Within PBEsol, Mn8GaGe3 (space group Amm2) is found to have an enthalpy of formation of -0.02 eV per atom.
Within r2SCAN, NiNb2S4Se2 (space group C2/m, #12) (remark: doubtful: it includes the strain energy of another functional's geometry) is found to have an enthalpy of formation of -0.92 eV per atom.
Within r²SCAN+D4, an atomically thin sheet of BiSb3SeTe5 (space group Cm, #8) (1 ML) (remark: doubtful: it includes the strain energy of another functional's geometry) is found to have an enthalpy of formation of -0.14 eV per atom.
BaSrPtSi (space group R3m, #160) was studied in r²SCAN+SOC (remark: doubtful: it includes the strain energy of another functional's geometry), where its enthalpy of formation equals -0.76 eV per atom.
Within PET-OMat-S+D3(BJ) (machine-learned potential), Sn2TeS6 (space group P-31m, #162) is found to have an enthalpy of formation of -0.38 eV per atom.
MgScRhPd (space group F-43m, #216) was studied in r²SCAN+SOC, where its enthalpy of formation equals -0.85 eV per atom.
Within r2SCAN, RhSn4 (space group P4/nbm, #125) is found to have an enthalpy of formation of -0.19 eV per atom.
ZnPbF6 (space group R-3, #148) was studied in HSE06 (remark: doubtful: it includes the strain energy of another functional's geometry), where its enthalpy of formation equals -2.16 eV per atom.
Within PET-OMat-S (machine-learned potential), PuIn (space group P4/mmm, #123) is found to have an enthalpy of formation of -0.30 eV per atom.
WTa4Nb2 (space group Cm) was studied in r2SCAN, where its enthalpy of formation equals -0.02 eV per atom.
Within HSE06, Al3Sb2As (space group Cmcm, #63) (remark: doubtful: it includes the strain energy of another functional's geometry) is found to have an enthalpy of formation of -0.11 eV per atom.
KHI2 (space group I4/mcm) was studied in HSE06, where its enthalpy of formation equals -0.86 eV per atom.
Y2Rh2Zn (space group C2/c, #15) was studied in PET-OMAD-S (machine-learned potential), where its enthalpy of formation equals -0.72 eV per atom.
Within HSE06, Au9CuAg2 (space group Cmmm, #65) is found to have an enthalpy of formation of -0.02 eV per atom.
Within r2SCAN, Li8Pb3 (space group C2/m) is found to have an enthalpy of formation of -0.40 eV per atom.
Within r2SCAN, aluminum orthoniobate (AlNbO4) (space group P2/c, #13) is found to have an enthalpy of formation of -3.08 eV per atom.
CuNiZn2Ge (space group P2/m, #10) was studied in r²SCAN-L (remark: doubtful: it includes the strain energy of another functional's geometry), where its enthalpy of formation equals -0.10 eV per atom.
Within WC, ZrPdGe (space group Pnma) (remark: doubtful: it includes the strain energy of another functional's geometry) is found to have an enthalpy of formation of -0.96 eV per atom.
Within PBEsol, Tl2ZnSnSe4 (space group I-42m, #121) is found to have an enthalpy of formation of -0.43 eV per atom.
Within PBEsol, YGa3Cu4O8 (space group C2/m, #12) is found to have an enthalpy of formation of -1.56 eV per atom.
WVO4 (space group Pbcn, #60) was studied in r2SCAN (remark: not the ground state), where its enthalpy of formation equals -2.40 eV per atom.
Pd4Cu5 (space group I4/mmm, #139) was studied in BEEF-vdW (remark: doubtful: it includes the strain energy of another functional's geometry), where its enthalpy of formation equals -0.07 eV per atom.
Within vdW-DF-cx, Ca3Zn11 (space group Immm, #71) is found to have an enthalpy of formation of -0.24 eV per atom.
Hf3Zr3CoAlIn (space group P-6) was studied in PBEsol, where its enthalpy of formation equals -0.29 eV per atom.